First-principles data

Task: estimate the PET-OMat-S (machine-learned potential) result for Ti3Ni2Al (P4/mmm).
Answer: formation enthalpy -0.37 eV per atom

Task: estimate the MACE-MPA-0 (machine-learned potential) result for Hf5FeAg4 (No. 123).
Answer: formation enthalpy -0.02 eV per atom

Task: estimate the vdW-DF-cx result for CaCu3Si2 (P6/mmm) (remark: doubtful: it includes the strain energy of another functional's geometry).
Answer: formation enthalpy -0.24 eV per atom

Task: estimate the r²SCAN+SOC result for CaLaInSn (No. 38).
Answer: formation enthalpy -0.76 eV per atom

Q: What does PET-OMat-S (machine-learned potential) give for Zr2WCo3AlGe2 (Pm)?
A: The formation enthalpy is -0.36 eV per atom.

Task: estimate the r²SCAN+rVV10 result for NiWP2 (P63/mmc).
Answer: formation enthalpy -0.52 eV per atom

Task: estimate the PBEsol result for Ti2Ga3 (No. 63).
Answer: formation enthalpy -0.40 eV per atom

Task: estimate the HSE06 result for FeCo3 (No. 187) (remark: doubtful).
Answer: formation enthalpy 0.01 eV per atom

Q: What does r2SCAN give for FeCoPt (P63/mmc)?
A: The formation enthalpy is -0.18 eV per atom.

Q: What does HSE06 give for Ti3MoCo2Si3 (Amm2)?
A: The formation enthalpy is -0.65 eV per atom.

Q: What does PBEsol give for YCo2P2 (No. 139)?
A: The formation enthalpy is -1.14 eV per atom.

Q: What does WC give for Ta4Ge3P (No. 166) (remark: doubtful: it includes the strain energy of another functional's geometry)?
A: The formation enthalpy is -0.12 eV per atom.

Task: estimate the LDA result for C6N4 (No. 14) (remark: doubtful: it includes the strain energy of another functional's geometry).
Answer: formation enthalpy 0.67 eV per atom

Q: What does PET-OMat-S (machine-learned potential) give for Y2Ni4AlSi3 (P-4m2)?
A: The formation enthalpy is -0.82 eV per atom.

Q: What does r2SCAN give for NbCuNi (No. 28)?
A: The formation enthalpy is -0.02 eV per atom.

Task: estimate the r²SCAN+D3(BJ) result for VP2S6 (No. 146).
Answer: formation enthalpy -0.56 eV per atom